DFT results

crystal	case	functional	remark	result
a-In–Ga–Zn–O with cation ratio In:Ga:Zn = 1:1:4	Zn atom (bonded to 4 O; 2.48 Å from the defect) (the higher in coupling of 2 such) at interstitial H (charge -1; as a hydroxyl; nearest metals Zn at 2.5 Å, Zn at 2.5 Å, Zn at 2.5 Å, Zn at 2.8 Å and Ga at 3.2 Å)	LAK on r²SCAN geometries	such values missed their lab check; a learned potential made the glass; it may ionize in a larger cell; metals trap two of the electrons, and in HSE06 such forms are almost never as stable as charge +1	⁶⁷Zn quadrupolar coupling constant C_Q 19.5 MHz
a-SiO2 (4.1 OH/nm²)	band of the torsion of OH bonded to Si (mixed with the motion of the slab's own bonds; skeletal bend at Si bonded to four O; one mode per cell) at the reacting site after the step O-H* + SiMe3(NEt2) → O-SiMe2(NEt2)* + CH4, cell area 1.5 nm²	GGA-PBEsol	such values missed their lab check in r2SCAN+rVV10; one small patch, and a learned potential made the glass; the product may have lower forms; less sure, as it couples to atoms that were held	vibrational frequency in the harmonic approximation 851 1/cm
clean (0001) facet of α-phase Al2O3	ordered monolayer of the phosphonic acid C11H26NO3P (R-PO(OH)2 → RPO3H* + H*, R = 11-aminoundecyl, H* on a surface anion), areal density 2.56 nm⁻², 1-molecule supercell	optB88-vdW on rev-vdW-DF2 geometries	not checked against measurements; protons moved, so the layer isn't quite the equation's product; includes a rearrangement of the surface	reaction energy per molecule relative to the uncoated surface and gas-phase molecules (negative = favorable) -5.67 eV
fluorinated monoclinic HfO2(001), with 7.6 bridging F per nm²	Si atom (in SiH3; bonded to 3 H, and to O of the surface) of reacted trisilylamine (split into H6NSi2 (on Hf) and SiH3 (on O)), coverage 0.95 per nm²	HSE06 ΔSCF on r²SCAN+rVV10 geometries	not checked against measurements; one of several forms of this termination; the surface is metastable, as it has a lower form; other products may be lower	Si 2p3/2 XPS chemical shift vs. the Si atom bonded to 3 H and N in the free SiH3(NSi2H6) molecule 0.33 eV